Q: What does PBE give for a 2D sheet of PtTe₂ (+2.25% uniaxial strain along the shortest lattice vector, other dimensions fixed)?
A: The mean distance to the closest neighbouring atom is 2.717 angstrom, the vertical distance between the top and bottom atoms is 2.750 angstrom, the shortest Te–neighbor distance in the first coordination shell is 2.717 angstrom and the distance from tellurium to the furthest atom in its first coordination sphere is 2.732 angstrom.

Q: What does SCAN give for MnFePtCo₅ (space group Pmmm) ([010] axis strained uniaxially by -1%)?
A: The density of states N(E) averaged over approximately E_F ± 0.2 eV is 0.550 states/eV per atom, the spin polarization around the Fermi energy is -43.99 % and the max. atomic spin moment m_s is 3.610 μ_B.

Task: estimate the PET-OMat-S (machine-learned potential) result for YScBN₃ (space group P3m1).
Answer: ΔH_f -0.60 eV atom⁻¹

Task: estimate the PBEsol+D3(BJ) result for HgCd₂SeTe₂ (space group I4̄m2).
Answer: G_H 13.19 GPa, Hill-averaged Young's modulus 36.47 GPa, C11 72.94 GPa, C12 35.39 GPa, C13 46.88 GPa and C33 59.93 GPa

Task: estimate the SevenNet-l3i5 (machine-learned potential) result for LaAgOS (space group I4̄m2).
Answer: ΔH_f -1.53 eV atom⁻¹

Q: What does MACE-MPA-0 (machine-learned potential) give for Sr₂Hf₂SiCl₅ (space group Immm)?
A: The bulk elastic modulus is 46 GPa.

Task: estimate the PBE result for In2GeSnO7 (space group Cm).
Answer: mean bond length between the Sn site and its 4 nearest neighbours 1.990 angstrom

Task: estimate the PET-OMat-S (machine-learned potential) result for Zn2GeSiN4 (space group Pc) (+1% biaxial strain in the (100) plane).
Answer: strain energy 2.781 meV per atom and avg. in-plane stress (+ = tension) 3.874 GPa